Calculated properties

According to r2SCAN meta-GGA, La on Al's site at the top of the slip by 1/6[11-2] on (111) in Al (space group Fm-3m) (remark: not checked against measurements) has an E_seg at the site nearest the fault plane, negative for binding of -0.564 eV and a Δγ per 1% of sites (dilute random solution estimate) of -35.1 mJ/m².

According to HSE06 on r2SCAN geometries (VASP), C_As at the (111) intrinsic stacking fault in GaAs (space group #216) (charge state -1) (remark: not checked against measurements; uncertain by about 0.005 eV from the potential step across the fault) has a dopant segregation energy at the site closest to the fault plane, taken from the side of the polar fault with the lower dopant energy, negative values meaning segregation is favored of 0.052 eV and a dopant segregation energy at the most favorable site near the fault, taken from the side of the polar fault with the lower dopant energy, negative values meaning segregation is favored of 0.012 eV.

According to rev-vdW-DF2, one Hf atom filling a single Co vacancy 0.7 Å beneath the Si-terminated (111) facet of CoSi2 (remark: this method missed its lab check on pure metals; the thin clean slab is slightly more stable with its upper planes slid; reference state: a host atom moved far off its site) has a segregation energy relative to the equivalent site 3.8 Å below the surface (negative if this site is favored) of -1.00 eV.

According to r2SCAN (VASP), Be_Ru at the (111) intrinsic stacking fault in Ru (space group #225) (remark: not checked against measurements) has an E_seg at the site nearest the fault plane, negative for binding of 0.114 eV and a ΔE_seg (most favorable site near the fault, negative = segregation favored) of -0.065 eV.

At the PBEsol on r2SCAN geometries level, interstitial Li at the I2 stacking fault on (0001) in ZnO (space group P63mc) (charge +1) (remark: not checked against measurements) shows a minimum segregation energy over sites in the planar fault, for the side of the polar fault on which the defect has the lower energy, negative if bound to the fault of -0.184 eV.

According to BEEF-vdW on rescaled rev-vdW-DF2 geometries, B replacing one Ni atom in the topmost atomic layer of the Ni-terminated (100) surface of δ-Ni2Si (lattice parameters b < a < c) (remark: the same calculation in rev-vdW-DF2 missed its lab check on pure metals) has a segregation energy relative to the equivalent site 4.4 Å below the surface (negative if this site is favored) of -1.73 eV.

According to PBEsol on r2SCAN geometries, Ge on Si's site at the single Shockley stacking fault (4,2) on (0001) in SiC (space group P63mc) (6H polytype, Zhdanov numbers counted towards the Si face, charge 0) (remark: not checked against measurements) has an E_seg at the site nearest the fault plane, negative for binding of 0.020 eV and a ΔE_seg (most favorable site near the fault, negative = segregation favored) of 0.000 eV.

At the BEEF-vdW on rescaled rev-vdW-DF2 geometries level, Cu in place of one Si atom in the top plane of the Mo/Si-terminated tetragonal MoSi2(110) surface (remark: the same calculation in rev-vdW-DF2 missed its lab check on pure metals; reference state: run without spin, though it may be magnetic) shows a segregation energy relative to the equivalent site 4.5 Å below the surface (negative if this site is favored) of -1.37 eV.

At the HSE06 on r2SCAN geometries level, interstitial Na at the coherent twin boundary on (111) in ZnTe (space group F-43m) (a rotation twin, charge +1) (remark: not checked against measurements) shows a minimum segregation energy over sites in the planar fault, for the side of the polar fault on which the defect has the lower energy, negative if bound to the fault of -0.189 eV.

At the PBEsol on r2SCAN geometries level, Mg substituting for Al at the (111) superlattice intrinsic stacking fault (SISF) in Al3Sc (space group #221) (1/3[-1-12] translation across the fault plane) (remark: not checked against measurements) shows an E_seg at the site nearest the fault plane, negative for binding of -0.019 eV and a ΔE_seg (most favorable site near the fault, negative = segregation favored) of -0.015 eV.

According to PBEsol on r2SCAN geometries, Fe substituting for Al at the (110) antiphase boundary in NiAl (space group #221) (displacement vector 1/2[1-11], after lateral displacement from the ideal structure) (remark: not checked against measurements) has an E_seg at the site nearest the fault plane, negative for binding of -0.127 eV.

At the r2SCAN meta-GGA level, H in an interstitial site at the intrinsic (111) stacking fault in GaN (space group #216) (charge state +1) (remark: not checked against measurements) shows a minimum segregation energy over sites in the planar fault, for the side of the polar fault on which the defect has the lower energy, negative if bound to the fault of -0.020 eV and a dopant segregation energy at the most favorable site near the fault, taken from the side of the polar fault with the lower dopant energy, negative values meaning segregation is favored of -0.093 eV.

At the BEEF-vdW on rescaled rev-vdW-DF2 geometries level, Ni in place of one Co atom 3.0 Å below the Co/Si-terminated CoSi(100) surface (remark: the same calculation in rev-vdW-DF2 missed its lab check on pure metals) shows a segregation energy relative to the equivalent site 4.3 Å below the surface (negative if this site is favored) of -0.02 eV.

According to PBEsol on rescaled r2SCAN geometries (VASP), Ge on Al's site at the intrinsic stacking fault on (111) in AlP (space group F-43m) (charge +1) (remark: not checked against measurements; uncertain by about 0.005 eV from the potential step across the fault) has a dopant segregation energy at the site closest to the fault plane, taken from the side of the polar fault with the lower dopant energy, negative values meaning segregation is favored of 0.055 eV and a dopant segregation energy at the most favorable site near the fault, taken from the side of the polar fault with the lower dopant energy, negative values meaning segregation is favored of 0.020 eV.

At the HSE06 on r2SCAN geometries level, substitutional Fe solute on the In site at the (0001) deformation fault (I2) in InN (space group #186) (charge state 0) (remark: not checked against measurements) shows an E_seg at the site nearest the fault plane, negative for binding of 0.023 eV and a ΔE_seg (most favorable site near the fault, negative = segregation favored) of 0.000 eV.

According to HSE06 on r2SCAN geometries (VASP), C_As at the (111) intrinsic stacking fault in InAs (space group #216) (charge state -1) (remark: not checked against measurements; uncertain by about 0.005 eV from the potential step across the fault) has a dopant segregation energy at the site closest to the fault plane, taken from the side of the polar fault with the lower dopant energy, negative values meaning segregation is favored of 0.033 eV and a dopant segregation energy at the most favorable site near the fault, taken from the side of the polar fault with the lower dopant energy, negative values meaning segregation is favored of 0.007 eV.

According to PBEsol on rescaled r2SCAN geometries (VASP), Sb on Ge's site at the coherent twin boundary on (111) in Ge (space group Fd-3m) (charge +1) (remark: not checked against measurements) has an E_seg at the site nearest the fault plane, negative for binding of -0.053 eV.

At the PBEsol on rescaled r2SCAN geometries (VASP) level, Zr on Si's site at the intrinsic stacking fault on (111) in Si (space group Fd-3m) (charge 0) (remark: not checked against measurements; a lower structure may be missing) shows an E_seg at the site nearest the fault plane, negative for binding of -0.554 eV and a ΔE_seg (most favorable site near the fault, negative = segregation favored) of -0.555 eV.

At the PBEsol on r2SCAN geometries level, P substituting for As at the (110) antiphase boundary in AlAs (space group #216) (after in-plane rigid-body translation from the ideal configuration, in the 0 charge state) (remark: not checked against measurements; the reference site may not be converged) shows an E_seg at the site nearest the fault plane, negative for binding of 0.062 eV and a ΔE_seg (most favorable site near the fault, negative = segregation favored) of -0.032 eV.

According to PBEsol on r2SCAN geometries, interstitial helium at a coherent (111) twin boundary in Ir (space group #225) (remark: not checked against measurements) has a segregation energy for the most stable site in the planar fault, with negative values meaning binding of -0.091 eV.

According to RPBE on r2SCAN geometries, Mg substituting for Al at the (110) antiphase boundary in IrAl (space group #221) (displacement vector 1/2[1-11], after lateral displacement from the ideal structure) (remark: not checked against measurements; the reference site may not be converged) has an E_seg at the site nearest the fault plane, negative for binding of 0.596 eV and a ΔE_seg (most favorable site near the fault, negative = segregation favored) of 0.247 eV.

According to RPBE on r2SCAN geometries, yttrium on the tungsten sublattice at the γus configuration for (110) slip by 1/2[1-11] in W (space group #229) (remark: not checked against measurements) has an E_seg at the site nearest the fault plane, negative for binding of -0.733 eV.

At the PBEsol on r2SCAN geometries level, Al substituting for In at the (110) antiphase boundary in InP (space group #216) (after in-plane rigid-body translation from the ideal configuration, in the 0 charge state) (remark: not checked against measurements; the reference site may not be converged) shows an E_seg at the site nearest the fault plane, negative for binding of 0.257 eV and a ΔE_seg (most favorable site near the fault, negative = segregation favored) of 0.072 eV.

According to RPBE on r2SCAN geometries, Ir solute atom at an Ta lattice site, coherent TB on (112), in Ta (space group #229) (after in-plane rigid-body translation from the ideal configuration) (remark: not checked against measurements) has an E_seg at the site nearest the fault plane, negative for binding of 0.182 eV and a ΔE_seg (most favorable site near the fault, negative = segregation favored) of 0.123 eV.

According to PBEsol on r2SCAN geometries, molybdenum on the gold sublattice at the γus configuration for (111) slip by 1/6[11-2] in Au (space group #225) (remark: not checked against measurements; this method finds another magnetic state) has an E_seg at the site nearest the fault plane, negative for binding of 0.150 eV and a ΔE_seg (most favorable site near the fault, negative = segregation favored) of 0.011 eV.

According to PBEsol on r2SCAN geometries, zirconium on the titanium sublattice at the γus configuration for (110) slip by 1/2[1-10] in TiN (space group #225) (remark: not checked against measurements) has an E_seg at the site nearest the fault plane, negative for binding of 0.006 eV and a ΔE_seg (most favorable site near the fault, negative = segregation favored) of -0.002 eV.

At the r2SCAN meta-GGA level, germanium on the molybdenum sublattice at the γus configuration for (112) slip by 1/2[11-1] in Mo (space group #229) (remark: not checked against measurements) shows an E_seg at the site nearest the fault plane, negative for binding of -0.866 eV.

At the PBEsol on r2SCAN geometries level, Ta_Rh at the (111) intrinsic stacking fault in Rh (space group #225) (remark: not checked against measurements) shows an E_seg at the site nearest the fault plane, negative for binding of -0.176 eV.

According to r2SCAN meta-GGA, Cu_Cd at the (111) intrinsic stacking fault in CdTe (space group #216) (charge state -1) (remark: not checked against measurements) has a dopant segregation energy at the site closest to the fault plane, taken from the side of the polar fault with the lower dopant energy, negative values meaning segregation is favored of 0.039 eV and a dopant segregation energy at the most favorable site near the fault, taken from the side of the polar fault with the lower dopant energy, negative values meaning segregation is favored of 0.023 eV.

According to r2SCAN (VASP), Cd_Ag at the (111) intrinsic stacking fault in Ag (space group #225) (remark: not checked against measurements) has an E_seg at the site nearest the fault plane, negative for binding of -0.011 eV.

According to PBEsol on r2SCAN geometries, W on Al's site at the antiphase boundary on (110) in RuAl (space group Pm-3m) (with a shift of 1/2[1-11], after sliding sideways from the ideal structure) (remark: not checked against measurements) has an E_seg at the site nearest the fault plane, negative for binding of 0.282 eV and a ΔE_seg (most favorable site near the fault, negative = segregation favored) of 0.021 eV.

At the PBEsol on r2SCAN geometries level, S substituting for N at an IDB*-type inversion domain boundary on (10-10) in AlN (space group #186) (charge state +1) (remark: not checked against measurements) shows an E_seg at the site nearest the fault plane, negative for binding of 0.046 eV and a ΔE_seg (most favorable site near the fault, negative = segregation favored) of -0.067 eV.